orthorhombic SnTi2GeO8 in No. 71; GGA-PBEsol (remark: doubtful: the cell and its end members may not have kept one structure); TiSnO4–TiGeO4 mixing energy (Cmmm endmembers as reference) 7.625 meV per atom